Within r2SCAN, MgSb2S4 (R-3m, No. 166) is found to have a high-frequency relative permittivity of 10.38.
sodium cadmium phosphate (NaCdPO4) (Pnma, No. 62) was studied in r²SCAN+rVV10, where its shear modulus equals 38 GPa and its Young's modulus equals 100 GPa.
Within r2SCAN, a (110)-oriented surface of BaLa2S2F4 (I4/mmm, No. 139) (remark: may be polar) is found to have a surface energy γ of 1.35 J/m2.
Within Boltzmann equation in the hybrid HSE06, columbite-type zinc metavanadate (temperature: 300) is found to have an orientation-averaged phonon thermal conductivity at 300 K calculated with the HSE06 hybrid functional of 2.15 W/(m·K), a lattice thermal conductivity along the least conductive direction at 300 K (BTE, HSE06) of 1.59 W/(m·K), a lattice thermal conductivity anisotropy ratio κ_max/κ_min at 300 K (BTE, HSE06) of 1.95, a mean relative phonon linewidth at 300 K (HSE06) of 4.2 % and a relative coherence contribution to the lattice thermal conductivity at 300 K (BTE, HSE06) of 35.32 %.
A (11-23)-oriented surface of NiHf3Se6 (P6_3cm, No. 185) (non-spin-polarized) was studied in r²SCAN+rVV10, where its surface energy γ equals 0.75 J/m2.
The (0001) surface of Cs2TiSnW2O8(AsO4)2 (P3) was studied in r2SCAN (remark: may be polar), where its surface energy γ equals 0.31 J/m2.
Within PBEsol, W4Mo2O15F3 (P-3m1, No. 164) is found to have a mass density of 5.97 g/cm3, an energy relative to competing phases of -20 meV per atom and a total DOS at the Fermi energy of 0.16 per eV per atom.
Within r2SCAN, Ba4Al8O15 (P6322) is found to have a B_0 of 94 GPa.
Within r²SCAN+U, Nb11VO12 (I4/mmm, No. 139) is found to have a maximum on-site magnetic moment of 1.64 μB, a spontaneous magnetization of 0.07 T, a magnitude of the spin polarization at the Fermi level of 10 % and an energetic preference for ferromagnetism over the lowest-lying alternative ordering of 23 meV per magnetic atom.
Within r2SCAN, HfSnO4 (P2_12_12, No. 18) is found to have a volume per atom of 12.1 Å³ per atom.
B1 barium oxide (temperature: 600) was studied in Boltzmann equation in r²SCAN, where its r2SCAN BTE mode-averaged phonon linewidth normalized by frequency at 600 K equals 24.60 %.
lutetium oxyhydride (LuHO) (F-43m, No. 216) (temperature: 300, grain: 20, mass of: H, mass: 19.0) was studied in Boltzmann equation in r²SCAN, with H's mass set to 19, where its average lattice thermal conductivity at 300 K (BTE, r2SCAN) with the atomic mass of one element changed equals 16.74 W/(m·K), its r2SCAN Boltzmann-transport lattice thermal conductivity κ_l along the best-conducting direction at 300 K after mass substitution on one element equals 16.74 W/(m·K), its lattice thermal conductivity along the least conductive direction at 300 K (BTE, r2SCAN, one element's atomic mass modified) equals 16.74 W/(m·K), its ratio of κ_ph along the most conductive direction to that along the least conductive at 300 K with one element assigned a different mass (Boltzmann transport, r²SCAN meta-GGA) equals 1.00, its orientationally averaged lattice thermal conductivity κ_l at 300 K with monoisotopic elements and mass substitution on one species (Peierls–Boltzmann equation, r2SCAN) equals 16.78 W/(m·K) and its mean fractional linewidth ⟨Γ/ω⟩ at T = 300 K from the phonon BTE (r2SCAN, one element assigned a different mass) equals 1.60 %.